Simulation summary

## solution-phase oxidation by ClO⁻ of the Si–Si linkage in SiH(SiH3)F–SiH3 (a cluster mimicking silicon, with water as solvent), microsolvated by 3 additional H2O, c(etchant) = 1 mol/L, oxidation in multiple steps
ωB97M-V/C-PCM//B3LYP-D4 results
remark: this method missed its lab check; no saddle was found, so a constrained structure stands in for it
Gibbs energy of the first transition state relative to the separated reactants (Si-O forms, 25 °C): 32.1 kJ/mol

## inward diffusion of H at the Pt(111) surface, the most weakly bound atom of an adsorbed layer of 10.6 H atoms/nm² (5 per cell), with the others left on the surface, from its most stable site on the surface to that up to 2.15 Å deep
RPBE on rescaled rev-vdW-DF2 geometries results
remark: not checked against measurements
overall barrier (without zero-point energy): 0.80 eV

## Ti3SiC2 (titanium silicon carbide) (space group P63/mmc), niobium interstitial defect
optB86b-vdW on r2SCAN geometries results
remark: not checked against measurements; a lower, disordered structure isn't counted; it pushes an atom of Ti off its site
solution energy (against bulk Nb): 2.64 eV

## a shorted capacitor of polar (Pca21) Hf0.5Zr0.5O2 (111) between Rh(111) electrodes, 6 cation planes thick, ordered alloy, fcc Rh strained to fit the film, abrupt single-domain model, polarization counted from cubic fluorite, polarized from bottom to top, with one O vacancy just above cation plane 4 from the bottom (by its place in the cubic fluorite), on a site that is fourfold in the bulk, one per 45 Å², neutral cell
LDA on r2SCAN+rVV10 geometries results
remark: not checked against measurements
vacancy formation energy (relative to O2 at 0 K, uncorrected): 6.39 eV

## ZnF2(110), ligand transfer F* + SnCl4 → Cl* + SnFCl3, which hands Cl to a top Zn atom (originally bonded to 5 F), 1.65 nm² cell
r2SCAN+rVV10 results
remark: this method missed its lab check on barriers; a higher saddle may lie on the way
activation barrier (from the adsorbed state): 0.20 eV
transition-state energy (relative to the separated reactants): -1.28 eV
reverse barrier (from the adsorbed products): 0.63 eV

## RuTi (space group Pm-3m), Zr migration by the vacancy mechanism, starting from Zr on Ru's site and a vacancy of Ru, whose lowest pair has Zr moved to Ti's site
PBEsol on r2SCAN geometries results
remark: not checked against measurements; a structure wasn't relaxed in its final electronic state; an upper bound; activation energies built on it missed their lab check
migration barrier (in all three dimensions): 4.43 eV

## m-hafnium oxide, indium-tin pair (In_Hf–Sn_Hf), charge 0, spin 1/2, about C1 symmetry, nucleus: Sn with 7 O at 2.03 to 2.44 Å, part of the defect, 5.22 Å from the atom with the most spin
HSE06 results
remark: a lower, rearranged state exists; the isotropic part lacks core polarization
isotropic ¹¹⁹Sn hyperfine coupling a: 2.55 MHz
axial ¹¹⁹Sn hyperfine coupling b (A∥ = a + 2b): -0.18 MHz

## polar o-HfO2 co-doped on the cation sublattice with Al (12.5%) and Mo (6.25%), all stresses relaxed to zero, one SQS model Hf26Al4Mo2O64, homogeneous (not domain-wall) switching with polar and spacer layers swapped
PBEsol results
remark: not checked against measurements
switching barrier: 19.0 meV per formula unit
energy of the reversed state relative to the start, with the dopants left in place: -17.6 meV per formula unit
spontaneous polarization (half the charge switched along c): 35.4 μC/cm²

## amorphous multicomponent oxide with In, Ga and Zn cations in a mole ratio of 1:1:4, O atom (bonded to 1 Ga and 3 Zn; 3.88 Å from the defect) at interstitial H (charge -1; as a hydroxyl; nearest metals Zn at 2.4 Å, Ga at 2.6 Å, Zn at 2.6 Å, Ga at 2.7 Å and Zn at 2.8 Å)
HSE06 on r2SCAN geometries results
remark: such values missed their lab check; a learned potential made the glass; the structure isn't a minimum in HSE06; it may ionize in a larger cell; metals trap two of the electrons, and in HSE06 such forms are almost never as stable as charge +1; includes a lasting rearrangement of the glass
quadrupole coupling C_Q of ¹⁷O: -2.29 MHz

## NiSi2 (nickel disilicide) (space group Fm-3m), random substitution of silicon by fluorine, defect-to-lattice-site ratio 2.9:100, corresponding to 4% of the silicon positions
PBEsol results
remark: many defects may have changed form on relaxing; not fully relaxed
root-mean-square displacement of the atoms from their lattice sites: 0.23 Å
largest principal strain against the perfect crystal at equal volume (in any cell, uncertain by up to 2 points): 0.9 %

## germanium-doped AlSb (F-43m) with a dopant concentration of 5.4×10²⁰ atoms/cm³ (3.12% of the aluminum replaced), periodically arranged neutral impurities, cell dimensions from r2SCAN+rVV10 for the undoped crystal, no spin-orbit interaction
HSE06 on r2SCAN geometries results
remark: not checked against measurements
calculated mean energy of the majority-spin impurity band in the gap (above the valence band edge): 1.15 eV
calculated bottom of the majority-spin impurity band in the gap (above the valence band edge): 0.77 eV
calculated top of the majority-spin impurity band in the gap (above the valence band edge): 1.22 eV
filling of the majority-spin impurity band in the gap: 100 %
share on Ge of the majority-spin impurity band in the gap: 21 %
share on Ge's neighbors of the majority-spin impurity band in the gap: 49 %

## amorphous In-Zn mixed oxide with a molar In-to-Zn ratio of 1:5, O atom (bonded to 4 Zn at 1.92 to 2.04 Å) (the lower in coupling of 2 such), non-defective cell, melt-quench realization 3
LAK on r2SCAN geometries results
remark: such values missed their lab check; a learned potential made the glass
quadrupole coupling C_Q of ¹⁷O: -2.12 MHz

## hydroxylated (111) surface of bixbyite-type Y2O3 with a bridging OH coverage of 3.1 nm⁻², Ti atom (in Cl3Ti; bonded to 3 Cl, and to 2 O of the surface) of the adsorbed product of the step O-H* + TiCl4 → O-TiCl3* + HCl, adsorbate coverage of 0.52 per nm²
PBEsol ΔSCF on r2SCAN+rVV10 geometries results
remark: not checked against measurements; the product may have lower forms; less sure, as electrons probably drifted into a level that the hole pulls down; less sure for a transition metal in a compound
core-level Ti 2p3/2 binding-energy shift (relative to Ti bonded to 4 Cl in gaseous TiCl4): -4.05 eV

## Pd2Si (palladium silicide) (space group P-62m), chlorine interstitial defect, minimum-energy Cl site, neighbors: 9 Pd and 2 Si, with Si dislodged from host lattice sites
r²SCAN results
remark: rough, from a coarse k-mesh
relaxation volume: 23.8 Å³

## 4H-SiC (space group P63mc), vanadium (V, which isn't a vacancy) on Si's site next to interstitial C, 4H polytype, charge 0, spin 1/2, on the quasi-cubic site of Si, about Cs symmetry, nucleus: Si with 4 C at 1.86 to 1.90 Å, 3.11 Å from the atom with the most spin, mean of 2 alike
HSE06 results
remark: the isotropic part lacks core polarization
isotropic ²⁹Si hyperfine coupling a: -24.6 MHz
axial ²⁹Si hyperfine coupling b (A∥ = a + 2b): -1.51 MHz

## α-alumina, vacancy-vacancy pair (V_O–V_O), total magnetic moment 0 μB for q = 0 and 1 μB for q = -1
r²SCAN results
remark: this method missed its lab check
transition level above valence band (0/-1): 6.30 eV
transition level below conduction band (0/-1): 0.85 eV

## amorphous In-Ga-Zn oxide (In:Ga:Zn = 2:3:1), O atom (bonded to 3 In at 2.02 to 2.18 Å), defect-free, quenched sample 4
r2SCAN with semicore states results
remark: such values missed their lab check; a learned potential made the glass
quadrupole coupling C_Q of ¹⁷O: 5.94 MHz

## a-In-Ga-Zn-O (In:Ga:Zn = 3:2:1) containing an Cl_i defect, site average
r²SCAN results
remark: a learned potential made the glass; not checked against measurements; a lower hop is often missed; one hop doesn't show how mobile it is
lowest single-hop barrier (charge -1, Cl moves to another place): 1.28 eV

## VN/ZnO/VN stack in short circuit ((0001)-oriented wurtzite film, N-terminated (111) electrodes), NaCl-type VN strained onto a film of 8 cation planes, sharp-interface monodomain model, first plane at the tail of the polarization vector
r2SCAN+rVV10 results
remark: not checked against measurements; an electrode reconstructed
mean cation Bader charge in cation plane 7: 1.27 e
mean cation Bader charge in cation plane 8: 1.28 e

## gas-phase reaction of IrCl3 with Si2H6 giving the oxidative-addition product Ir(SiH3)2Cl3
ωB97M-V on a saddle from the learned potential OrbMol-v2 results
remark: not checked against measurements; DFT didn't confirm this saddle; strong spin-orbit coupling is left out
transition-state electronic energy relative to the separated reactants (singlet path): -101.8 kJ/mol

## O vacancy near the o-HfO2(100)/a-Al2O3 interface, interface 2, depth 0.1 Å into a-Al2O3, CN(Al) = 2, CN(Hf) = 2
HSE06 results
remark: one site in one model; a lower structure may be missing; this method missed its lab check
effective correlation energy U (charge +1): -0.32 eV

## N-decorated O vacancy near the interface of amorphous SiO2 on amorphous InGaZnO4, in the amorphous InGaZnO4, 6.3 Å away from interface 2
HISS results
remark: one site in one model; the glass itself may hold the carrier; includes a wider rearrangement of the stack; the same calculation in HSE06 missed its lab check
transition level above valence band of amorphous InGaZnO4 (+2/-1): 2.83 eV

## clean (101) facet of anatase-phase TiO2, ordered monolayer of the alcohol C10H5F17O (R-OH → RO* + H*, R = 1H,1H,2H,2H-perfluorodecyl, H* on a surface anion), 3.45 molecules/nm², 2 per cell
optB88-vdW on rev-vdW-DF2 geometries results
remark: not checked against measurements; protons moved, so the layer isn't quite the equation's product
reaction energy per molecule (from the uncoated surface and the gas, negative if favourable): -2.17 eV

## bare Si(111), with adatoms and rest atoms (2×2), etch step CHF3(g) → CF2 (on 2 Si) + F (on 1 Si) + H (on 1 Si), with the surface's Si-Si parted (CHF3 breaking its C-F bond), 1.54 nm² cell
r2SCAN+rVV10 results
remark: not checked against measurements
adsorption energy before reaction (negative if bound): -0.28 eV
reaction energy (from the separated reactants to the product): -2.89 eV

## reaction SiH3CH3* → SiH2CH3* + H* on Co/Si-terminated CoSi(100) precovered with 1.9 (Cp) per nm², cell cross-section 1.56 nm^2
RPBE//rev-vdW-DF2 results
remark: the clean surface's cell may differ in width
energy of the transition state less that on the clean surface, both relative to the gas: 0.03 eV

## B–N bond breaking in the BN model cluster B(NH2)(OH)–NHB(NH2)2 by HF in water, 3 additional explicit water molecules, 1 M etchant, associative mechanism
r2SCAN-D4/SMD//B3LYP-D4 results
remark: this method missed its lab check; in ωB97M-V/SMD it lies below a neighboring minimum, so is no barrier from that side
Gibbs energy of the second transition state relative to the separated reactants (H transfer, 25 °C): -4.8 kJ/mol
Gibbs energy of the third transition state relative to the separated reactants (H transfer, 25 °C): -3.8 kJ/mol

## Ge(100)-(2×1), with one H on each dimer atom, etch step F2(g) → F (on a further Ge) + F (on the site's neighbour H), with the surface's Ge-H (the named bond) parted, which frees HF (the first reaction of F2 near the Ge-H end group's bond of (*Ge)2(*GeH)GeH), 1.28 nm² cell
r2SCAN+rVV10 results
change in the cell's outward dipole (with the products adsorbed, from the surface before the step): -0.05 e Å

## non-crystalline In2O3, O atom (bonded to 3 In; 3.97 Å from the defect) at interstitial H (charge -1; as a hydroxyl; nearest metals In at 2.6 Å, In at 2.7 Å, In at 2.8 Å, In at 2.8 Å and In at 2.9 Å)
LAK on r2SCAN geometries results
remark: such values missed their lab check; a learned potential made the glass; metals trap two of the electrons, and in HSE06 such forms are almost never as stable as charge +1; includes a lasting rearrangement of the glass
quadrupole coupling C_Q of ¹⁷O: 3.94 MHz

## glassy CaMgSi2O6, one N2 molecule, at one cell's bottleneck, in a ring of 1 Ca, 1 Mg, 3 Si and 5 O atoms, centred 1.49 Å from the nearest atom of the undisturbed glass, closest contact N to O 2.34 Å, at the transition state
r2SCAN+rVV10 results
remark: a learned potential made the glass; bonds of the glass change; a lower path may be missing
harmonic wavenumber of the guest with the glass held still (highest mode): 2380 cm-1
harmonic wavenumber of the guest with the glass held still (2nd highest mode): 380 cm-1
harmonic wavenumber of the guest with the glass held still (3rd highest mode): 340 cm-1
harmonic wavenumber of the guest with the glass held still (4th highest mode): 300 cm-1
harmonic wavenumber of the guest with the glass held still (5th highest mode): 240 cm-1

## bare InP(110), etch step XeF2(g) → 2 F (each on 1 In) + Xe (near the surface, with no covalent bond to it) (XeF2 breaking its Xe-F bond), 1.47 nm² cell
HSE06-D3(BJ)//r2SCAN+rVV10 results
remark: not checked against measurements
activation barrier (from the adsorbed state): 0.31 eV
transition-state energy (relative to the separated reactants): -0.33 eV
reverse barrier: 3.37 eV

## ordered Ga0.5Al0.5Sb (space group P-4m2), iridium substitutional on aluminum, ordered alloy
HSE06 results
remark: spin-orbit coupling matters here, and is left out; less sure for a partly filled d or f shell; a lower state may be missing
transition level above valence band (+1/0): 0.33 eV
transition level below conduction band (+1/0): 0.77 eV
transition level above valence band (0/-1): 0.73 eV
transition level below conduction band (0/-1): 0.37 eV

## gaseous BCl2(hmds), name: (bis(trimethylsilyl)amino)dichloroborane
ωB97X-D3(BJ) results
B-Cl distance (center to ligand): 1.777 Å
B-N distance: 1.397 Å
Cl-B-Cl angle: 114 degrees
Cl-B-N angle: 123 degrees